- InGaZnO4 in a low-density amorphous state at 4.75 g/cm³, Ga atom (neighbours O at 1.81, 1.83 and 1.91 Å; H at 1.64 Å; nearest metal In at 3.14 Å; 1.64 Å from the defect) at an O vacancy holding two H (charge +2; as one H on metal and a hydroxyl; the missing O was bonded to 2 In and 1 Ga; nearest metals Ga at 1.7 Å, In at 2.0 Å, In at 2.4 Å, Ga at 3.3 Å and Zn at 3.8 Å): DFT (r2SCAN) (remark: such values missed their lab check; a learned potential made the glass) ⁷¹Ga NMR quadrupolar coupling parameter C_Q 20.6 MHz, EFG tensor asymmetry 0.52